Simulation summary

Bi₂Pb₂KCs (Cm, #8), As substitutional on Bi (AsBi), 1/12 substitution by r²SCAN => electronic density of states near the Fermi level (within about 0.4 eV) 0.093 states/eV per atom
VNaCs₂I₆ (P3̄m1, #164), neutral I vacancy defect (Va_I), supercell of 30 atoms by r²SCAN (remark: doubtful) => electronic density of states near the Fermi level (within about 0.4 eV) 0.193 states/eV per atom